Computed values

ordered CdTe0.25Se0.25S0.5 (space group I-42m) by r²SCAN+rVV10 → bulk over shear modulus 3.74, longitudinal sound speed 3.73 km/s, transverse sound speed 1.66 km/s, mean sound speed 1.87 km/s, Debye temperature 183 K, minimum lattice thermal conductivity 0.42 W/(m K)